{"compound": "PdF3", "space_group": "P321", "method": "HSE06", "m_e* (lightest direction) [m0]": 0.74, "electron effective mass along the heaviest direction [m0]": 1.1, "n-type DOS effective mass [m0]": 1.7, "N_c at 300 K [cm^-3]": 5.7e+19}
{"compound": "HfRhCuGa", "space_group": "F-43m", "method": "r2SCAN", "absorption cross section per particle volume (C_abs/V) for a small sphere immersed in water, 400 to 700 nm [μm²/μm³]": 12, "absorption cross section per particle volume (C_abs/V) for a small sphere immersed in water, 700 to 1350 nm [μm²/μm³]": 6.2}